Calculated properties

| Compound | Space group | Functional | Remark | ΔH_f [eV per atom] |
|---|---|---|---|---|
| PdAuSn4 | No. 123 | WC | - | -0.29 |
| BaNbP2O8 | C2/m | OFR2 | doubtful: it includes the strain energy of another functional's geometry | -2.56 |
| InGa6P7 | R3m | r2SCAN+D4 | doubtful: it includes the strain energy of another functional's geometry | -0.48 |
| BaTl2Te4 | Cccm | r2SCAN-L | - | -0.69 |
| Mg7Se3Te4 | No. 160 | PET-MAD-S 1.6 (machine-learned potential) | - | -1.23 |
| Hg2Zn3SeTe4 | R3m | r2SCAN+rVV10 | doubtful: it includes the strain energy of another functional's geometry | -0.38 |
| Mg2Al2S3Te2 | P-3m1 | rev-vdW-DF2 | - | -1.08 |
| Ca2PdSe | No. 166 | vdW-DF2 | - | -1.53 |